Calculated properties

## amorphous In-Ga mixed oxide with a molar In-to-Ga ratio of 1:5, Ga atom (bonded to 6 O; 3.67 Å from the defect) at interstitial H (charge -1; as H on metal; nearest metals Ga at 1.5 Å, Ga at 2.7 Å, Ga at 2.8 Å, Ga at 2.9 Å and Ga at 3.1 Å)
DFT-r2SCAN results
remark: not checked against measurements; a learned potential made the glass; usually not the lowest form at this charge; without the cell's charged background, about 0.2 eV higher per unit of positive charge; with the core hole its sign may differ
initial-state Ga 1s binding-energy shift (relative to its element's mean in the defect-free film): 0.09 eV
initial-state Ga 1s binding-energy shift (relative to the same atom without the defect): 0.00 eV

## amorphous Ga-Zn oxide (Ga:Zn = 5:1), O atom (bonded to 2 Ga and 1 Zn; 3.41 Å from the defect) at an O vacancy (charge 0; the missing O was bonded to 2 Ga and 1 Zn; nearest metals Ga at 1.6 Å, Ga at 1.6 Å, Zn at 2.3 Å, Ga at 2.9 Å and Ga at 3.2 Å)
DFT-r2SCAN results
remark: not checked against measurements; a learned potential made the glass; with the core hole its sign may differ
initial-state O 1s binding-energy shift (relative to its element's mean in the defect-free film): 0.06 eV
initial-state O 1s binding-energy shift (relative to the same atom without the defect): 0.17 eV

## NbP (space group I41md), suspended (112)-oriented film, 1.09 nm in thickness,, [1-10] transport at 300 K, asymmetrically terminated film of 10 atomic planes, Nb-terminated top side decorated with ordered O adatoms at an areal density of 3.4 nm⁻²
PBEsol + non-self-consistent spin-orbit coupling on rescaled r2SCAN geometries results
remark: not checked against measurements; for the clean film: functionals differ widely on its moments
ratio to the clean film's ballistic conductance (along the same crystal direction): 0.555

## (0001) face of beta-Si3N4 bearing 6.0 NH2 and 6.0 NH species per square nanometre, N atom (in a molecule with no bond to the surface; bonded to 2 C and Ta; N-C 1.45 Å, N-Ta 2.04 Å; one of 4 alike) of intact adsorbed Ta(NMe2)5, at a coverage of 0.67/nm²
r2SCAN+rVV10 results
height above the adsorbate-free surface's top heavy atom: 3.5 Å